Ta12S12AsSe11 (P31m, No. 157) by r2SCAN+D3(BJ)-ATM (remark: doubtful) => density of states N(E) averaged over approximately E_F ± 0.4 eV 0.634 states/eV per atom
NiMnF4 (Cmmm, No. 65), nickel-site copper, 1 of 4 replaced by r2SCAN meta-GGA (remark: doubtful: it includes the strain energy of another functional's geometry) => substitution energy E_sub 1.27 eV
BiSbBr6 (R3, No. 146), bismuth-site silicon, 1 of 4 replaced by DFT-LDA => highest spin magnetic moment among all atomic sites 0.397 μ_B
Sb, (0001)-oriented slab, t ≈ 15 Å, outermost Sb atoms replaced with Ge by DFT (PBEsol) => mean distance to the closest neighbouring atom 2.842 Å, thickness excluding van der Waals radii 12.42 Å, separation between a replacement atom and the closest atom in the rest of the thin film 2.753 Å
Pd2Co3 (I4/mmm, No. 139), (110) surface, thickness t = 7.4 Å by DFT (PBE) (remark: doubtful: it includes the strain energy of another functional's geometry) => surface energy per unit area 1.95 J m-2
AgCrTe2 (P-3m1), (11-20) surface, 8.3 Å film by AM05 => density of states N(E) averaged over approximately E_F ± 0.2 eV 0.337 states/eV per atom, spin polarization near the Fermi level 97.92 %, highest spin magnetic moment among all atomic sites 3.243 μ_B
AgPAsI (Pmm2, No. 25), (110) surface, thickness t = 11.0 Å by DFT (PBEsol) (remark: doubtful: the cells may differ in a second way, such as a distortion that only some of them made, so their differences needn't come from the stated change) => workfunction 4.82 eV
Pb2HfTiO6 (P4mm), neutral Hf vacancy, 40-atom cell by DFT (PBEsol) => average outward displacement of the defect's nearest neighbors 0.148 Å, largest displacement of a host atom 1.625 Å
HfN (P6_3/mmc, No. 194), -3% biaxial strain in the (0001) plane by DFT (PBE) => density of states N(E) averaged over approximately E_F ± 0.4 eV 0.273 states/eV per atom
Ti4N4Cl3Br (Fmm2) by r2SCAN+D3(BJ) (remark: doubtful) => orientationally averaged effective hole mass (harmonic average) 0.353 mₑ
PdTiSi2 (Pmc2_1, No. 26), (010) surface, thickness t = 9.5 Å by DFT (PBEsol) => density of states N(E) averaged over approximately E_F ± 0.2 eV 0.552 states/eV per atom
InGaSeTe (P3m1), As substituting for Te (site 2 of 4), 25% As by r2SCAN+D3(BJ) (remark: doubtful) => total magnetic moment per cell 0.144 μ_B, highest spin magnetic moment among all atomic sites 0.035 μ_B
SrLi2GeS4 (I-42m, No. 121), germanium-site gallium, +0.8% biaxial strain in the (001) plane, 1/4 doping by PET-OMat-S (machine-learned potential) (remark: doubtful: it relaxed to a cell whose proportions differ from the given one's by over 8%) => substitution energy E_sub 0.44 eV
ordered Zn0.5Cd0.5Al2O4 (F-43m, No. 216) by AM05 => enthalpy of formation -2.50 eV atom⁻¹
SrPtIn2 (Cmcm), (001) surface, 8.0 Å film by DFT (PBE) => calculated band gap 0.00 eV
NiCo5Fe6 (Cmmm, No. 65), (010) surface, thickness t = 11.9 Å by r2SCAN meta-GGA => workfunction 4.89 eV
ScCuSi (P31m), Ti substituting for Sc, 1 in 9 by DFT (PBEsol) => substitution energy E_sub 0.49 eV
Be4CdS3Se2 (R3m, No. 160), (11-20) surface, thickness t = 5.4 Å by r2SCAN meta-GGA => EA 3.49 eV
ordered ZnSe0.5Te0.5 (R3m, No. 160) by DFT (PBE) => calculated band gap 0.58 eV; vs measured: ZnSe0.5Te0.5 (alloy, F-43m): band gap 2.12 eV
Heusler Ni2MnSn (Fm-3m), (110) surface, 6.3 Å film by DFT (PBEsol) => net magnetic moment μ 1.11 μB per atom
3C-GaP, neutral phosphorus vacancy defect, P-rich limit, 32-atom supercell by PBE+D3(BJ) => formation energy 3.60 eV
CoCuYP2 (I-4m2, No. 119) by DFT (PBE) => lowest zone-center optical phonon frequency (negative if imaginary) 127.5 cm^-1
ZnTe (F-43m), (110) surface, 10.9 Å film by r2SCAN+D4 => calculated band gap 2.19 eV; vs measured: bulk ZnTe (cubic, F-43m): band gap 2.26 eV (300 K)
BiSbTe3 (R3m, No. 160), two-dimensional structure, 2-layer-thick film by PET-OMAD-S+D3(BJ) (machine-learned potential) => cleaving energy 0.77 J m-2